compound  method  remark  result
NdHg (100) deposited on Cu₂ZnSiTe₄ (001)  r²SCAN+rVV10  -  shortest nearest-neighbor distance across the interface 2.85 Å; interface dipole Δ -1.66 eV
BaAg₅ (112̄1)/BeS (110) interface  r²SCAN+rVV10 with HSE06 band edges  this method failed a lab check: a barrier's change between two metals on one substrate  Schottky barrier height for electrons 1.50 eV; Schottky barrier height for holes 2.58 eV
monoclinic ZrO₂ (111̄) deposited on CdTe (100)  r²SCAN+rVV10  -  work of separation W_sep 0.45 J/m²; shortest nearest-neighbor distance across the interface 2.37 Å; interface dipole Δ -0.62 eV
Zr3Cu4Si2 on GaN(10-10)  DFT (r2SCAN)  -  interface energy E_int -0.39 J/m²
Ni₃Sn₄ (001)/AgCl (100) interface  r²SCAN+rVV10 with HSE06 band edges  this method failed a lab check: a barrier's change between two metals on one substrate  Schottky barrier height for electrons 1.12 eV; Schottky barrier height for holes 1.24 eV
AlP (111)B/AlAs (111)A heterostructure, coincidence cell 3  r²SCAN+rVV10 with dielectric-dependent hybrid r²SCAN band edges  not checked against measurements  ΔE_v (AlP relative to AlAs) -0.68 eV; ΔE_c (AlP relative to AlAs) -0.37 eV
IrGa deposited on SiGe (110)  r²SCAN with HSE06 band edges  this method failed its lab check  Schottky barrier height for electrons 0.80 eV; Schottky barrier height for holes 0.24 eV
CdₓMg₁₋ₓSe (x = 0.3125)–HgₓZn₁₋ₓSe (x = 0.6875) heterointerface grown on ZnTe(001)  HSE06 with spin–orbit coupling  -  ΔE_c (Hg₀.₆₈₇₅Zn₀.₃₁₂₅Se relative to Cd₀.₃₁₂₅Mg₀.₆₈₇₅Se) -1.465 eV; ΔE_v (Cd₀.₃₁₂₅Mg₀.₆₈₇₅Se relative to Hg₀.₆₈₇₅Zn₀.₃₁₂₅Se) -0.840 eV; calculated energy gap of Cd₀.₃₁₂₅Mg₀.₆₈₇₅Se 2.624 eV; calculated energy gap of Hg₀.₆₈₇₅Zn₀.₃₁₂₅Se 0.320 eV
ZrZn₂ deposited on ZnO (0001̄)  DFT (r2SCAN)  -  interface energy E_int -1.48 J/m²
a-Si₀.₈La₀.₂O₁.₃₈N₀.₃₅/GaN  DFT (r2SCAN)  a learned potential made the glass  dielectric film density 3.290 g/cm^3; ion-clamped dielectric constant of the insulator 2.835
Pm-3m LaCd(110) on Imma Ca3GeO(121)  r²SCAN+rVV10 with HSE06 band edges  this method failed a lab check: a barrier's change between two metals on one substrate  Schottky barrier height for electrons 0.56 eV; Schottky barrier height for holes 0.05 eV
I4/mcm Co2B(211) on P63/mmc WS2(0001)  r²SCAN+rVV10  -  shortest nearest-neighbor distance across the interface 2.17 Å; interface dipole Δ 0.42 eV